Calculated properties

Calculations on Rb2 Se3 Te1 (space group P21/c, no. 14) with r2SCAN+rVV10 yield a bulk modulus B of 14 GPa.
With DFT (r2SCAN), we obtain for Co2 Ir1 Pt2 (space group I4/mmm, no. 139) an atomic volume of 13 Å³ per atom.